First-principles data

PBE+D3(BJ) run on MgHg3S4 [Amm2] finished: E_form = -0.56 eV atom⁻¹
PET-MAD-S 1.6 (machine-learned potential) run on ordered Hf0.5Zr0.5N [P-3m1], P-3m1 order with 12% unlike pairs finished: E_form = -1.94 eV atom⁻¹
PBEsol run on B2NAs [P3m1] finished: E_form = 0.09 eV atom⁻¹
PBEsol run on IrPt2NiSi4 [Pm] finished: E_form = -0.71 eV atom⁻¹
SevenNet-0 (machine-learned potential) run on ordered TiTe1.5S0.5, free-standing 2D crystal finished: E_form = -0.88 eV atom⁻¹
LDA run on Cs3CdBr5 [I4/mcm] finished: E_form = -1.82 eV atom⁻¹
r²SCAN run on Al5PAs4 [R3m] (remark: doubtful: it includes the strain energy of another functional's geometry) finished: E_form = -0.65 eV atom⁻¹
WC run on HfNbN2 [C2/m] (remark: doubtful: it includes the strain energy of another functional's geometry) finished: E_form = -1.79 eV atom⁻¹
r²SCAN run on BiSe3 [R3m] (remark: doubtful: it includes the strain energy of another functional's geometry) finished: E_form = 0.16 eV atom⁻¹
PBEsol run on SrZrO3 [P4mm] finished: E_form = -3.33 eV atom⁻¹; vs measured: SrZrO3 (Pnma): formation enthalpy -1767.3 kJ/mol (298 K)
r²SCAN run on ordered Ti0.5Zr0.5O2 [P-4m2] (remark: doubtful: it includes the strain energy of another functional's geometry) finished: E_form = -3.44 eV atom⁻¹; vs measured: ZrTiO4 (Pbcn): formation enthalpy -2024.1 kJ/mol (298 K)
MS2 run on V6PN2 [P-31c] (remark: doubtful: it includes the strain energy of another functional's geometry) finished: E_form = -0.66 eV atom⁻¹